Relaxed structures from a DFT study of the reaction O-Ta(NMe2)4* + H2O + H2O → O-Ta(NMe2)3(OH)* + HNMe2 + H2O (co-reactant's ligand exchange; following O-H* + Ta(NMe2)5 → O-Ta(NMe2)4* + HNMe2; the grafted Ta is bonded to one O of the surface) on α-cristobalite SiO2(101) with 4.9 single silanols per nm²

They can include metastable forms, forms that only their symmetry keeps from distorting, and reference structures, such as a clean host or a free molecule. Many lattices were held, and may come from another functional. Learned potentials proposed many of the starting structures, and made any amorphous part.

A slab (6 C, 34 H, 3 N, 65 O, 32 Si and 1 Ta atoms), relaxed in r2SCAN+rVV10 with the first 40 atoms held:
141
Lattice="12.8567 0 0 -2.0524 12.6918 0 0 0 27.5" pbc="T T F"
H 7.08 2.814 6
H 3.353 5.987 6
H -0.375 9.16 6
H 8.755 12.333 6
H 1.73 0.184 6.474
H 10.859 3.357 6.474
H 7.132 6.53 6.474
H 3.405 9.703 6.474
O 5.86 1.102 7.332
O 2.133 4.275 7.332
O 11.262 7.448 7.332
O 7.535 10.621 7.332
Si 6.589 2.542 7.355
Si 2.862 5.715 7.355
Si -0.866 8.888 7.355
Si 8.264 12.061 7.355
Si 2.254 0.294 7.843
O 9.266 0.518 7.774
Si 11.383 3.467 7.843
O 5.539 3.691 7.774
Si 7.656 6.64 7.843
O 1.812 6.864 7.774
Si 3.929 9.813 7.843
O 10.942 10.037 7.774
O 0 2.816 7.898
O 9.129 5.989 7.898
O 5.402 9.162 7.898
O 1.675 12.335 7.898
Si 5.232 0.017 8.345
O 2.383 1.84 8.29
Si 1.505 3.19 8.345
O 11.512 5.013 8.29
Si 10.634 6.363 8.345
O 7.785 8.186 8.29
Si 6.907 9.536 8.345
O 4.058 11.358 8.29
O 7.806 2.577 8.414
O 4.078 5.75 8.414
O 0.351 8.923 8.414
O 9.48 12.096 8.414
Si 9.108 1.721 8.85
Si 5.377 4.887 8.85
O 10.408 2.679 8.865
O 6.677 5.849 8.868
Si 1.653 8.068 8.863
O 2.958 9.02 8.865
Si 10.776 11.238 8.851
O -0.774 12.189 8.869
O 5.277 0.656 9.818
O 1.537 3.833 9.824
O 10.669 7.003 9.824
O 6.875 10.182 9.832
O 8.935 1.145 10.347
O 5.185 4.254 10.325
O 10.529 10.668 10.342
O 1.48 7.541 10.387
O 0.1 2.144 11.232
O 9.173 5.349 11.213
O 1.783 11.653 11.213
Si 4.603 0.388 11.254
Si 0.874 3.568 11.265
Si 9.984 6.75 11.256
O 5.476 8.529 11.301
Si 6.25 9.958 11.305
O 3.553 1.587 11.548
O -0.151 4.771 11.601
O 8.974 7.963 11.588
O 5.243 11.142 11.733
Si 9.415 1.376 11.877
Si 5.658 4.468 11.858
Si 1.921 7.734 11.94
Si 11.058 10.849 11.862
O -0.326 10.218 12
O 10.881 0.756 12.141
O 7.139 3.884 12.128
O 9.551 2.948 12.234
O 5.758 6.045 12.169
O 3.395 7.125 12.205
O -1.667 12.409 12.267
O 5.752 0.455 12.382
Si 12.433 1.109 12.373
O 2.033 3.581 12.395
Si 8.679 4.3 12.353
O 11.133 6.744 12.396
Si 4.965 7.429 12.375
O 2.011 9.284 12.394
O 7.456 9.968 12.384
Si 1.184 10.675 12.369
Si 3.345 2.685 12.72
Si -0.393 5.891 12.748
Si 8.753 9.082 12.739
O 8.354 0.635 12.829
O 4.617 3.684 12.822
O 0.865 6.902 12.849
O 10.042 10.054 12.847
Si 5.027 12.325 12.834
O 1.263 11.549 13.726
O -0.179 1.797 13.835
O 8.896 4.994 13.817
O 5.282 7.961 13.887
H 3.224 0.947 14.092
H 0.741 1.773 14.144
O 3.026 1.899 14.113
H 9.806 4.955 14.15
H 6.214 8.112 14.113
O 8.38 8.338 14.147
O -0.74 5.152 14.161
H -0.401 4.255 14.278
H 8.722 7.443 14.268
O 4.805 11.79 14.322
H 6.669 1.561 14.616
H 1.513 11.251 14.658
H 4.22 8.922 14.81
O 3.705 9.546 15.355
C 6.381 1.817 15.632
H 5.53 2.513 15.577
Ta 3.887 11.342 15.979
H 7.218 2.361 16.097
H 0.021 12.283 16.2
H 3.498 0.64 16.348
H 0.19 9.964 16.287
N 1.86 11.261 16.335
N 6.04 0.637 16.402
H 1.765 9.153 16.424
C 1.189 10.02 16.742
C 1.004 12.394 16.681
N 5.009 10.829 17.523
H 6.133 12.604 17.632
H 4.184 8.895 17.68
C 5.7 1.039 17.763
H 4.861 1.749 17.774
H 1.054 9.986 17.832
H 0.831 12.453 17.765
H 5.937 8.975 17.94
H 7.04 11.124 17.987
C 4.983 9.495 18.111
C 6.072 11.629 18.111
H 6.554 1.539 18.244
H 5.423 0.177 18.376
H 4.83 9.562 19.197
H 5.909 11.77 19.19
